Computed values

compound, system, theory, remark, result
adsorbate-free TiN(100), "one impact of a neutral 25 eV O atom, normal impact, 0.1 Å off the highest Ti site, straight-line path 0.10 Å from an Ti 0.2 Å beneath the top and 0.10 Å from an N 2.2 Å beneath the top, slab temperature 0 K, depth zero at the host's top atom, positive beneath and negative above it", r²SCAN molecular dynamics, "the pseudopotentials make the closest collision's repulsion too high; one trajectory, not a mean", r(projectile–nearest atom) at t = 0.5 fs 3.19 Å; r(projectile–nearest atom) at t = 4.1 fs 2.55 Å; r(projectile–nearest atom) at t = 7.6 fs 1.90 Å; r(projectile–nearest atom) at t = 11 fs 1.26 Å; r(projectile–nearest atom) at t = 13 fs 1.03 Å; r(projectile–nearest atom) at t = 18.4 fs 1.78 Å
fluorinated monoclinic HfO₂(1̄11) at a coverage of 18.3 F nm⁻², "one impact of a neutral 50 eV Xe atom, vertical incidence, aimed 0.1 Å from the highest Hf, line passing 0.54 Å from an F at z = +1.8 Å and 0.10 Å from an Hf at z = 0 (z up from the top), slab 0 K, depth below the host's top atom, negative above", r²SCAN molecular dynamics, "one trajectory, not a mean", r(projectile–nearest atom) at t = 1.3 fs 3.58 Å; r(projectile–nearest atom) at t = 8.9 fs 2.94 Å; r(projectile–nearest atom) at t = 16.5 fs 2.32 Å; r(projectile–nearest atom) at t = 24.3 fs 1.84 Å; r(projectile–nearest atom) at t = 33.9 fs 1.92 Å; r(projectile–nearest atom) at t = 44.3 fs 2.20 Å
"silicon (100) (clean p(2×2) buckled-dimer starting surface, added fluorine coverage 13.5 nm⁻²)", "one impact of a neutral 15 eV Ar atom, impinging along the normal, 0.1 Å off the middle of the widest gap between top atoms, lateral distances 1.44 Å to F sitting 0.5 Å below the top and 0.89 Å to Si sitting 3.5 Å below the top, 0 K slab, depths referenced to the host's top atom (positive below, negative above)", r²SCAN molecular dynamics, "one trajectory, not a mean", r(projectile–nearest atom) at t = 289.8 fs 3.55 Å